DFT results

amorphous HfO2 with 6.7 OH per nm², reaction O-H* + SiH3Cl → O-SiH3* + HCl, 1.19 nm² cell, gas at 10 Pa by transition-state theory on r2SCAN+rVV10 (remark: this method missed its lab check on sticking probabilities; a lower path may exist; one patch of a glass that a learned potential made; other bonds change too) -> Arrhenius activation energy of the reaction from the adsorbed state at 250 °C 0.94 eV, lg(A/s⁻¹) for the forward reaction of the adsorbed reactant, T = 250 °C 13.2, decadic logarithm of the rate coefficient in s⁻¹ for reaction out of the adsorbed state at 250 °C 4.1, log10 of the backward rate constant (s⁻¹) at 250 °C 3.8, log10 of the reaction probability per impingement at T = 250 °C -7.4
bare Ru(0001), reaction HfCl4 → HfCl3* + Cl* at a full inhibitor layer of 1-octanethiol (bound by OctSH → C8H17S* + ½ H2; 5.7 per nm²), less one molecule per cell,, 1.57 nm² cell by r2SCAN+rVV10 (remark: not checked against measurements; the reference layer relaxed to a lower form) -> reaction energy with the products still adsorbed, referenced to the separated reactants -1.34 eV
bare W(110), reaction Ru(EtCp)2 → C14H17Ru* + H* (by C-H scission; Ru(EtCp)2 = bis(ethylcyclopentadienyl)ruthenium) at a full inhibitor layer of aniline (bound by aniline → C6H6N* + ½ H2; 2.7 per nm²), less one molecule per cell,, 1.48 nm² cell, gas at 10 Pa by transition-state theory on optB88-vdW//r2SCAN+rVV10 (remark: not checked against measurements; a higher saddle may lie on the way; a spectator ligand has slipped on or left its metal; an unconfirmed saddle; with estimated vibrations) -> Arrhenius activation energy of the reaction from the adsorbed state at 250 °C 0.58 eV, decadic logarithm of the rate coefficient in s⁻¹ for reaction out of the adsorbed state at 250 °C 7.0, log10 of the backward rate constant (s⁻¹) at 250 °C 5.3, log10 of the reaction probability per impingement at T = 250 °C -1.0
Cu (111), bare, reaction SiMe2Cl2 → SiC2H6Cl* + Cl* (SiMe2Cl2 = dichlorodimethylsilane), 0.88 nm² surface unit cell by r2SCAN+rVV10 (remark: not checked against measurements) -> reaction energy with the products still adsorbed, referenced to the separated reactants -1.20 eV
α-cristobalite SiO2(101) (Si-H coverage 4.9 nm⁻²), methoxo(methyl)bis(methylcyclopentadienyl)hafnium adsorbed, 1.63 nm² surface unit cell by r2SCAN+rVV10 -> d(H_ads–O_surf), shortest 2.36 Å, sum of the Bader net atomic charges over the adsorbed molecule -0.01 e
NH2/H-terminated Si(100)-(2×1) (one of each per dimer, all NH2 on the same side of the dimer row), reaction MoO2Cl2 → MoOCl2* + O*, 1.18 nm² surface unit cell by HSE06-D3(BJ)//r2SCAN+rVV10 (remark: r2SCAN+rVV10 missed its lab check on barriers; an approximate top, which may be no true saddle; its electronic state is in doubt) -> barrier height measured from the adsorbed state 0.54 eV, TS energy relative to separated reactants -0.81 eV
Mo (110), bare, reaction CoCp(CO)2 → Co(C5H5)(CO)* + CO* (CoCp(CO)2 = dicarbonyl(cyclopentadienyl)cobalt), 10 Pa gas pressure, 1.12 nm² cell by transition-state theory on rev-vdW-DF2//r2SCAN+rVV10 (remark: this method missed its lab check on sticking probabilities; a structure isn't fully relaxed; the adsorbed molecule has a nearly broken bond; the product can fall back, so it assumes a further step that takes 1 s) -> log10(r_net / s⁻¹) per site at 150 °C, competing reactions neglected 0.3, log10(r_net / s⁻¹) per site at 250 °C, competing reactions neglected 0.5, log10(r_net / s⁻¹) per site at 350 °C, competing reactions neglected 0.5, log10(r_net / s⁻¹) per site at 450 °C, competing reactions neglected 0.6
TiN(111) terminated by a full O overlayer where the next N plane would sit, with one H per three O, reaction O-H* + MoO2(acac)2 → O-MoO2(acac)* + Hacac (MoO2(acac)2 = bis(acetylacetonato)dioxomolybdenum), 10 Pa gas pressure, 1.62 nm² cell by transition-state theory on rev-vdW-DF2//r2SCAN+rVV10 (remark: not checked against measurements; a structure isn't fully relaxed; other bonds change too) -> Ea for desorption of the gaseous product (Arrhenius, 250 °C) 0.89 eV, log10 of the rate coefficient for desorption of the gaseous product in s⁻¹ at 250 °C 11.1
uncovered cubic TaN(100) in a distorted form, reaction Hf(NMe2)4 → C8H23HfN4* + H* (by C-H scission, on the surface's metal atoms; Hf(NMe2)4 = tetrakis(dimethylamido)hafnium) at a full inhibitor layer of 3-hexyne (bound by hexyne → C6H9* + ½ H2; 3.2 per nm²), less one molecule per cell,, 1.54 nm² surface unit cell by r2SCAN+rVV10 (remark: not checked against measurements; an unconfirmed saddle; its electronic state is in doubt; the ideal slab's distortion is peculiar to this cell) -> TS energy relative to separated reactants 0.13 eV, barrier height measured from the adsorbed state 1.24 eV, ΔETS, inhibited minus uninhibited surface, each at its best site 3.55 eV
amorphous MoO3 surface bearing 4.1 OH groups per square nanometer, a model of the native oxide on Mo metal, reaction Ru(cymene)(chd) → C16H21Ru* + H* (by C-H scission; Ru(cymene)(chd) = (1,3-cyclohexadiene)(p-cymene)ruthenium), 1.46 nm² surface unit cell by HSE06-D3(BJ)//r2SCAN+rVV10 (remark: not checked against measurements; its electronic state is in doubt; one patch of a glass that a learned potential made) -> reaction energy from the separated reactants to the adsorbed products, with the surface annealed -2.59 eV
amorphous Al2O3 with 7.2×10¹⁴ OH/cm², reaction O-H* + WOCl4 → O-WOCl3* + HCl at a full inhibitor layer of aniline (bound by aniline + OH* → C6H6N* + H2O; 4.5 per nm²), 10 Pa gas pressure, 1.11 nm² cell by transition-state theory on optB88-vdW//r2SCAN+rVV10 (remark: not checked against measurements; from a constrained structure, not a true saddle; its electronic state is in doubt; one patch of a glass that a learned potential made; the slab has a lower form; with estimated vibrations) -> decadic logarithm of the rate coefficient in s⁻¹ for reaction out of the adsorbed state at 400 °C -19.2